Computed values

PBEsol ΔSCF on r2SCAN+rVV10 geometries run on unterminated 4H-SiC(11-20) surface, C atom (in C4H12NSi; bonded to 3 H and Si; one of 2 alike) of reacted SiMe3(NMe2) (split into C4H12NSi (on C and Si) and CH3 (on Si)), θ = 0.93 nm⁻² (remark: its lab check passed, but had no case like this; other products may be lower) finished: core-level C 1s binding energy (from the vacuum level of the adsorbate-free surface, calibrated to one measured line) = 290.07 eV, core-level C 1s binding-energy shift (relative to the substrate's own line) = 1.97 eV
RPBE-D3//r2SCAN+rVV10 run on Zr(NMe2)4 adsorbed on bare bixbyite In2O3(111), not dissociated, surface concentration 0.56E14 cm-2 (remark: not checked against measurements) finished: adsorption energy (negative if bound) = -2.62 eV
HSE06-D3(BJ) on r2SCAN+rVV10 geometries run on 6L MoS2 stacked AbA CaC AbA CaC AbA BcB, stacking listed bottom to top, anions in uppercase (remark: not checked against measurements) finished: electrostatic potential step (vacuum above minus below) = -51.3 mV, out-of-plane 2D polarization (positive upward) = -0.454 pC/m
PBE0-D3(BJ)//ωB97X-D3(BJ) run on gas-phase dissociative electron attachment e⁻ + NbF5(OMe2) → NbF4(OMe2)⁻ (as loosely held pieces) + F (remark: not checked against measurements) finished: thermochemical threshold energy at 0 K = 4.47 eV
r2SCAN+rVV10 run on C monomer on Au(111) finished: distance to the nearest Au atom (at its lowest site) = 1.99 Å, height above the clean surface's outermost atom (at its lowest site) = 0.81 Å, Bader charge (at its lowest site) = -0.29 e, magnitude of its Hirshfeld spin moment (at its lowest site) = 0.00 μB, energy in the hcp hollow less that in the fcc hollow = 0.050 eV
HSE06 ΔSCF on r2SCAN+rVV10 geometries run on hydroxylated monoclinic HfO2(001) surface (7.6 bridging OH/nm²), Ti atom (in C9H21O3Ti; bonded to 3 O, and to 3 O of the surface) of the adsorbed product of the step O-H* + Ti(OiPr)4 → O-Ti(OiPr)3* + iPrOH, θ = 0.95 nm⁻² (remark: its lab check passed, but had no case like this; its calibration, in a metal, may not carry over; the product may have lower forms; less sure for a transition metal in a compound) finished: core-level Ti 2p3/2 binding energy (from the vacuum level of the adsorbate-free surface, calibrated to one measured line) = 462.84 eV
rev-vdW-DF2 run on NH2/NH-terminated β-Si3N4(0001) (6.0 NH2 nm⁻², 6.0 NH nm⁻²), band of the twist of NH2 bonded to Hf and Si (mixed with the wag of NH2 bonded to Hf and Si; 2 modes per cell) at the reacting site before the step N-H* + N-HfCl3* → (N)2HfCl2* + HCl (earlier: HfCl4 binds at N-H and loses Cl as HCl), cell area 1.5 nm² (remark: such values missed their lab check in r2SCAN+rVV10) finished: harmonic wavenumber (intensity-weighted mean) = 953 cm-1
HSE06 at r2SCAN's lattice run on elemental silicon, Al(Si)–Ni(i), charge -1, Cs symmetry, atom: the defect's Al, with 4 Si and 1 Ni as neighbours finished: single-atom (Einstein) wavenumber (stiffest axis, with all other atoms held, 64-site cell, one k-point) = 410 cm-1